perovskite-structured SrZrO3, (111) film at 0% biaxial strain, space group Pnma, pseudocubic axes a ≤ b ≤ c | LDA (remark: the same calculation in r2SCAN+rVV10 missed its lab check; r2SCAN+rVV10 missed a lab check of how strain shifts anatase's soft mode) | soft-mode share of the ionic permittivity along b: 0.22 | soft-mode share of the ionic permittivity along c: 0.22